Simulation summary

With r2SCAN meta-GGA, we obtain for a 2D sheet of InSbTe₃ (at the lattice parameters of BiSbTe₃) (remark: doubtful) a conduction band minimum below the vacuum level of 4.6 eV.
With PBE0@PBE, we obtain for a 2D sheet of PtS₂Se₂Sn (remark: doubtful) a conduction band minimum below the vacuum level of 4.0 eV.